Computed values

cyclo[CCH(O)CHCHCHCH]* + * → cyclo[CCH(O)CCHCHCH]* + H* over Mo(111)
functional: RPBE//rev-vdW-DF2
activation barrier from the adsorbed reactant: 0.81 eV

*AlHF2 → *AlHF + *F over Ru(0001)
functional: RPBE//rev-vdW-DF2
activation barrier from the adsorbed reactant: 1.04 eV
energy of the transition state relative to the gas-phase reactant: -0.74 eV